Computed values

formula, system, method, remark, BE(O 1s) relative to E_vac of the surface prior to adsorption (single-line experimental calibration) [eV], XPS chemical shift of O 1s from the substrate component [eV], "O 1s core-level shift excluding final-state screening, relative to the same line of the substrate [eV]", final-state term of ΔEB(O 1s) relative to the substrate peak [eV]
"hydroxylated monoclinic ZrO2(-111), with 4.5 bridging OH per nm²", "O atom (bonded to H and C; donating an H bond to O) of intact adsorbed EtCOOH, coverage 0.75 per nm²", r2SCAN ΔSCF on r2SCAN+rVV10 geometries, "its lab check passed, but had no case like this; at best metastable, as a reacted form is lower; a bond of the surface opens", 537.49, 2.83, 1.33, 1.50
clean m-HfO2(001), "O atom (in CHO2; bonded to C, and to Hf of the surface; one of 2 alike) of reacted HCOOH (split into CHO2 (on Hf) and H (on O)), surface coverage 0.95 nm⁻²", r2SCAN ΔSCF on r2SCAN+rVV10 geometries, "its lab check passed, but had no case like this; the surface is metastable, as it has a lower form; other products may be lower", 538.33, 2.29, 1.23, 1.06